| compound | system | method | MeCp-Zr-MeCp angle [degrees] | MeCp-Zr-O angle [degrees] |
|---|---|---|---|---|
| gaseous Zr(MeCp)2Me(OMe) | name: methoxo(methyl)bis(methylcyclopentadienyl)zirconium | ωB97X-D3(BJ) | 130 | 108 |